Within DFT-PBEsol, the (100) surface of Cu2ScPS2 (I4/mmm, #139) (5.5 Å film) is found to have an average distance from each atom to its closest neighbor of 2.284 Å, a slab thickness d between the centres of the outermost atoms of 5.373 Å and a shortest interatomic distance of 2.172 Å.

Within DFT-PBE, the (100) surface of lithium thiophosphate (I-42m, #121) (8.4 Å film) is found to have an ionisation energy of 5.75 eV.

Within DFT-PBEsol, the (100) surface of CuNiCo (Imm2, #44) (6.2 Å film) is found to have an E_surf of 2.48 J m-2.

Within DFT-PBE, the (11-20) surface of Ga3P2As (P3m1) (5.8 Å film) (remark: doubtful: it includes the strain energy of another functional's geometry) is found to have an E_surf of 0.68 J m-2.